DFT results

trigonal AgZnGa (space group P3m1), (11-20) face, 5.8 Å slab by PBEsol => surface energy 0.9 J/m2
monoclinic In3Al2P3Sb2 (space group Cm) by HSE06 => computed band gap 0.3 eV
TiZrTaSe6, Sn atom occupying a Ti lattice site in a sheet, 1 out of 4 by WC => work function 5.1 eV
cubic cadmium peroxide (space group Pa-3), neutral Li interstitial, supercell size: 24 atoms by r2SCAN => net spin moment of the cell 0.999 μB, largest spin moment on one atom 0.445 μB
monoclinic Zr2Ni4GaSb (space group C2/m) by r2SCAN => lattice constant a 7.159 Å, lattice constant b 4.133 Å, lattice constant c 8.178 Å, density 8.354 g/cm³, mean distance to the nearest neighbour 2.531 Å, mean distance from Ga to its 6 nearest neighbours 2.476 Å
trigonal CsMnInCl6 (space group P312), (11-20) face, 6.5 Å slab by r2SCAN+rVV10 => electron affinity 3.8 eV
orthorhombic CsCNSe (space group Pnma), (010) face, 15.9 Å slab by r2SCAN => ionization energy 5.3 eV
orthorhombic V3W3Mo2 (space group Immm), (100) face, 7.7 Å slab by mBEEF => work function 4.0 eV
orthorhombic La2AgIr3Ge4 (space group C222) by BEEF-vdW => density of states within about 0.4 eV of the Fermi level 0.611 states/eV per atom
monoclinic In5AsSb4 (space group Cm), neutral As-on-In antisite defect (next to 2 As and 2 Sb), supercell size: 30 atoms by r2SCAN => mean outward shift of the defect site's first shell of neighbours -0.035 Å, largest shift of a host atom 0.145 Å
trigonal TiMo3Se2Te6 (space group P3m1), neutral Mo-site vacancy (site 3 of 3), 36-atom cell, chemical potentials of the pure elements by r2SCAN+rVV10 => defect formation energy 3.7 eV
tetragonal TiNb2Ge2 (space group P4/mbm), neutral Ti-site vacancy, 30-atom cell, chemical potentials of the pure elements by WC (remark: doubtful: it includes the strain energy of another functional's geometry) => defect formation energy 3.1 eV